compound & theory & remark & E_c − E_F at the interface [eV] & E_F − E_v at the interface [eV] \\
\hline
film of HfSn on gallium phosphide (100) & r2SCAN with HSE06 band edges & this method failed its lab check & 0.95 & 1.28 \\
orthorhombic V3B4(001)/rhombohedral CaPdF6(01-12) & r2SCAN+rVV10 with HSE06 band edges & this method failed a lab check: a barrier's change between two metals on one substrate & 0.87 & 3.56 \\